Simulation summary

orthorhombic SnSi3 in Imm2, #44, uniaxial strain ∥ [001]: -1.6% / GFN1-xTB (tight binding) / lowest zone-center optical phonon frequency (negative if imaginary): 34.86 cm-1
WO2 in R3m / SevenNet-0+D3(BJ) (machine-learned potential) / lowest zone-center optical phonon frequency (negative if imaginary): 271.4 cm-1
orthorhombic GaBiO4 in Cmmm, #65 / PBEsol+D3(BJ) (remark: doubtful) / lowest zone-center optical phonon frequency (negative if imaginary): 63.85 cm-1
tetragonal Ba2LaAgF8 in I4/mmm, #139 / r2SCAN+D4 / lowest zone-center optical phonon frequency (negative if imaginary): 48.51 cm-1 / mean clamped-ion dielectric constant: 2.427 / long-wavelength refractive index n_∞ averaged over polarisation directions: 1.558 / optical birefringence (extraordinary minus ordinary): 0.000
BaMn2Sb2 in I4/mmm / DFT-r2SCAN (remark: not the ground state; doubtful: it relaxed to a cell whose proportions differ from the given one's by over 8%) / lowest zone-center optical phonon frequency (negative if imaginary): 68.20 cm-1
orthorhombic RhCu5 in Cmmm, #65 / DFT-r2SCAN / lowest zone-center optical phonon frequency (negative if imaginary): 144.1 cm-1
hexagonal WPt5 in P-62m, #189, pressurized to 6 GPa / DFT-r2SCAN / lowest zone-center optical phonon frequency (negative if imaginary): 78.44 cm-1
Hg3ZnSe4 in R3m, +2% biaxial strain in the (11-20) plane, other dimensions held / MACE-MPA-0 (machine-learned potential) / lowest zone-center optical phonon frequency (negative if imaginary): 21.72 cm-1
cubic PbTiF6 in Fm-3m, #225, using the CaTiF6 cell parameters / DFT (LDA) / lowest zone-center optical phonon frequency (negative if imaginary): -142.6 cm-1
K3F2Br in Immm / DFT-PBEsol / lowest zone-center optical phonon frequency (negative if imaginary): 48.81 cm-1 / mean clamped-ion dielectric constant: 2.262 / long-wavelength refractive index n_∞ averaged over polarisation directions: 1.504
orthorhombic V5Si in Cmmm, #65 / DFT-HSE06 / lowest zone-center optical phonon frequency (negative if imaginary): 153.7 cm-1
orthorhombic BWO in Aea2, #41, pressurized to 4 GPa / DFT-PBEsol / lowest zone-center optical phonon frequency (negative if imaginary): -90.46 cm-1 / mean clamped-ion dielectric constant: 6.650 / long-wavelength refractive index n_∞ averaged over polarisation directions: 2.579
rhombohedral In3AlP4 in R3m, #160, using the In3AlAs4 cell parameters / DFT-PBEsol / lowest zone-center optical phonon frequency (negative if imaginary): 47.42 cm-1
tetragonal TiMnSb in P4/nmm, #129 / HISS+SOC / lowest zone-center optical phonon frequency (negative if imaginary): 122.9 cm-1
monoclinic Al2BiAsTe4 in P2/m, #10 / DFT-r2SCAN / lowest zone-center optical phonon frequency (negative if imaginary): -100.2 cm-1
trigonal platinum ditelluride in P-3m1, #164, uniaxial strain ∥ [11-20]: +1% / DFT-r2SCAN / lowest zone-center optical phonon frequency (negative if imaginary): 106.8 cm-1